DFT results

tetragonal HgCdMg2Se4 [I-42m, tetragonal]
functional: r2SCAN
formation enthalpy: -0.98 eV per atom

monoclinic WNbZr2N4 [C2/m, monoclinic]
functional: r2SCAN
cell volume per atom: 11.2 Å3/atom

monoclinic InRbAs [C2/m, monoclinic]
functional: PBEsol
remark: doubtful
static dielectric constant: 14.5

BaRu2GeP [I4mm]
functional: BLYP
electronic density of states near the Fermi level (within about 0.2 eV): 0.458 states/eV per atom